CaTi2O5 (Cmcm) was studied in r2SCAN, where its magnetic moment equals 0.00 μB/atom. SbAs$_{3}$S$_{4}$F$_{6}$ (Pbcm) was studied in r2SCAN+rVV10, where its magnetic moment equals 0.00 μB/atom. BaSbTe$_{2}$F (P4/nmm) was studied in vdW-DF3-opt2, where its magnetic moment equals 0.00 μB/atom. Within r2SCAN, NaCaSbO$_{4}$ (Pnma) is found to have a magnetic moment of 0.00 μB/atom. Within r2SCAN, Sc3Hf2B4C2H2 (R-3m) is found to have a magnetic moment of 0.00 μB/atom. Ba$_{3}$GeI$_{2}$ (C2/m) was studied in r2SCAN+rVV10, where its magnetic moment equals 0.00 μB/atom. Within r2SCAN, Mn$_{4}$Pt$_{12}$B (Im$\bar{3}$m) is found to have a magnetic moment of 1.12 μB/atom. CsLi$_{11}$Ta$_{2}$Sb$_{2}$S$_{16}$ (P$\bar{1}$) was studied in r2SCAN+rVV10, where its magnetic moment equals 0.00 μB/atom. Within PBEsol, V$_{5}$Pd$_{25}$Te$_{8}$ (I4/m) is found to have a magnetic moment of 0.00 μB/atom. Mo$_{4}$SiTe$_{8}$ (F$\bar{4}$3m) was studied in r2SCAN+rVV10, where its magnetic moment equals 0.00 μB/atom. Within r2SCAN, PbSi$_{2}$O$_{5}$ (P2$_{1}$/c) is found to have a magnetic moment of 0.00 μB/atom. Within r2SCAN, BaMgHfSe$_{4}$ (Pnma) is found to have a magnetic moment of 0.00 μB/atom. Within r2SCAN, PrCoSi (P4/nmm) (remark: 4f moments left out) is found to have a magnetic moment of 0.00 μB/atom. Within r2SCAN, NiZn$_{10}$Si$_{9}$P$_{20}$ (I$\bar{4}$) is found to have a magnetic moment of 0.05 μB/atom. LaI$_{2}$Cl (I4/m) was studied in r2SCAN+rVV10, where its magnetic moment equals 0.00 μB/atom. Nd$_{3}$InSe$_{6}$ (P2$_{1}$2$_{1}$2) was studied in r2SCAN (remark: 4f moments left out), where its magnetic moment equals 0.00 μB/atom. Within r2SCAN+rVV10, ZnBeSe$_{2}$ (Pna2$_{1}$) is found to have a magnetic moment of 0.00 μB/atom. Sr$_{2}$ZnO$_{3}$ (C2/c) was studied in HSE06, where its magnetic moment equals 0.00 μB/atom. LiSc$_{3}$Zn$_{4}$ (Im$\bar{3}$m) was studied in r2SCAN, where its magnetic moment equals 0.00 μB/atom. LaLuO$_{3}$ (Cm) was studied in r2SCAN, where its magnetic moment equals 0.00 μB/atom. Gd$_{3}$Mg$_{2}$Si$_{3}$O$_{11}$N (I$\bar{4}$) was studied in r2SCAN (remark: the magnetic order is undecided), where its magnetic moment equals 0.00 μB/atom. Within r2SCAN, Ti$_{2}$RuIr$_{2}$Si$_{2}$ (I$\bar{4}$2d) is found to have a magnetic moment of 0.00 μB/atom. Within r2SCAN, Na$_{4}$Ga$_{3}$Ge$_{3}$O$_{12}$(BH$_{4}$) (P$\bar{4}$3n) is found to have a magnetic moment of 0.00 μB/atom. Within r2SCAN, Zn$_{12}$As$_{7}$Te$_{2}$ (Cm) is found to have a magnetic moment of 0.00 μB/atom. Within r2SCAN+rVV10, HgNb2S4 (R-3m) (remark: the magnetic order is undecided) is found to have a magnetic moment of 0.17 μB/atom. Within r2SCAN+rVV10, LiMg$_{4}$GaO$_{6}$ (Cmmm) is found to have a magnetic moment of 0.00 μB/atom. Within r2SCAN, TiTaPd$_{6}$ (P6$_{3}$/mmc) is found to have a magnetic moment of 0.04 μB/atom. Within HSE06, Ni2SiO4 (Fd-3m) is found to have a magnetic moment of 0.00 μB/atom. PoTe$_{2}$ (P$\bar{3}$m1) was studied in r2SCAN+D4, where its magnetic moment equals 0.00 μB/atom. Within r2SCAN, Sr8Ca7PdO16 (Cmcm) is found to have a magnetic moment of 0.00 μB/atom. HfTi$_{2}$O$_{6}$ (Pbcn) was studied in HSE06, where its magnetic moment equals 0.00 μB/atom. Within r2SCAN, KMoO$_{3}$ (Pm$\bar{3}$m) (remark: the magnetic order is undecided) is found to have a magnetic moment of 0.03 μB/atom.